Crystal, Symmetry, Case, Theory, Calculated band gap Eg [eV]
Ta2NbWC4, R3m, +4.5% shear strain between [1-100] and [11-20], revPBE, 0.0